DFT results

## sphalerite (ZnS), substitutional Pd on the Zn site, sublattice concentration 1/16
AM05+U results
total magnetic moment per cell: 1.999 μB
max. atomic spin moment ms: 0.857 μB

## antifluorite Mg2Ge (Fm-3m), Mo substituting for Mg, 1 in 32
hybrid DFT (HSE06) results
computed E_gap (HOMO-LUMO): 0.000 eV
total magnetic moment per cell: 4 μB
max. atomic spin moment ms: 2.744 μB